gaseous PH2(OiPr), name: isopropoxyphosphine by ωB97X-D3(BJ) => zero-point energy 3.195 eV
gaseous PCl2(OSiMe3)⁺, doublet, cation of: dichloro(trimethylsiloxy)phosphine by ωB97X-D3(BJ) => zero-point energy 3.290 eV
gaseous Nb(NtBu)(OH)2⁺, singlet, cation of: (tert-butylimido)dihydroxoniobium by ωB97X-D3(BJ) => zero-point energy 4.210 eV
gaseous MoCpMe2, name: (cyclopentadienyl)dimethylmolybdenum by ωB97X-D3(BJ) (remark: a ground state's spin is unsure) => zero-point energy 4.219 eV
gaseous ZnMeEt, name: ethyl(methyl)zinc by ωB97X-D3(BJ) => zero-point energy 2.725 eV
gaseous ZrBr3, name: zirconium tribromide by ωB97X-D3(BJ) => zero-point energy 0.066 eV
gaseous Sb(NH2)3, name: triamidoantimony by ωB97X-D3(BJ) => zero-point energy 2.095 eV
gaseous AuCl(C2H4), name: chloro(ethylene)gold by ωB97X-D3(BJ) => zero-point energy 1.518 eV, lowest harmonic wavenumber 97 cm-1, highest harmonic wavenumber 3265 cm-1
gaseous GeClI, name: chloroiodogermylene by ωB97X-D3(BJ) => zero-point energy 0.049 eV
gaseous RuCl, name: ruthenium monochloride by ωB97X-D3(BJ) => zero-point energy 0.022 eV, harmonic wavenumber 358 cm-1
gaseous NbO(OH)2, name: dihydroxooxoniobium by ωB97X-D3(BJ) => zero-point energy 0.781 eV, lowest harmonic wavenumber 70 cm-1, highest harmonic wavenumber 3954 cm-1
gaseous P(OH)3⁺, doublet, cation of: trihydroxyphosphine by ωB97X-D3(BJ) => zero-point energy 1.183 eV, lowest harmonic wavenumber 240 cm-1, highest harmonic wavenumber 3780 cm-1